InGaZnO4 quenched into the amorphous state at 3 K ps⁻¹, nearest metal to an H on metal at an O vacancy holding two H (charge 0) by LAK on r2SCAN geometries (remark: such values missed their lab check, which had only other elements; a learned potential made the glass; some sites include a lasting rearrangement of the glass) => absolute value of C_Q(¹¹⁵In), averaged over 5 In-occupied sites 287 MHz, min. absolute ¹¹⁵In QCC (C_Q, 5 In sites) 154 MHz, ¹¹⁵In C_Q magnitude (max. of 5 In sites) 397 MHz, site-to-site variation in the absolute ¹¹⁵In quadrupole coupling constant C_Q (1σ, 5 indium sites) 100 MHz